Simulation summary

[r²SCAN] cadmium metagermanate(010) surface (C2/c): surface energy per unit area = 0.74 J m⁻²
[r²SCAN] PaHfCo2 (P21/m), (11-2) surface, no spin: surface energy per unit area = 1.69 J m⁻²
[r²SCAN] Y4MgAg3(010) surface (Pmmm): surface energy per unit area = 1.02 J m⁻²
[r²SCAN] Y3GaS2(131) surface (C2/m): surface energy per unit area = 0.76 J m⁻²
[r²SCAN] stannic sulfide(331) surface (Fd-3m) (remark: perhaps lowered by a distortion): surface energy per unit area = 0.47 J m⁻²
[r²SCAN+rVV10] In2PbSe (I-42d), (211) surface: surface energy per unit area = 0.45 J m⁻²
[r²SCAN+rVV10] Hg5Te4Se(10-11) surface (R3m): surface energy per unit area = 0.32 J m⁻²
[r²SCAN] Hf2NiGa3(31-1) surface (Cm), without spin polarization: surface energy per unit area = 1.68 J m⁻²
[r²SCAN+rVV10] CdIn2Se2S2 (F-43m), (100) surface (remark: may be polar): surface energy per unit area = 0.63 J m⁻²
[r²SCAN] rhodium monoarsenide(101) surface (Pnma): surface energy per unit area = 0.91 J m⁻²
[r²SCAN] Li2ZnSi (P63/mmc), (0001) surface: surface energy per unit area = 0.41 J m⁻²
[r²SCAN] MgGaF5 (C2/c), (10-2) surface (remark: perhaps lowered by a distortion): surface energy per unit area = 0.46 J m⁻²
[r²SCAN+rVV10] In3SnI5(001) surface (P212121): surface energy per unit area = 0.22 J m⁻²
[r²SCAN] Ti2P(20-21) surface (P-62m): surface energy per unit area = 2.04 J m⁻²
[r²SCAN] Hf3ZrO(021) surface (Cm): surface energy per unit area = 2.00 J m⁻²
[r²SCAN] Ti3Fe5P4(11-2) surface (Pm): surface energy per unit area = 1.80 J m⁻²